At the rSCAN level, InAl3As4 (space group R3m) shows a V/N of 24.2 Å³/atom. According to PBE, PtCu3 (space group Pm-3m) (at 3 GPa) has a V/N of 12.8 Å³/atom.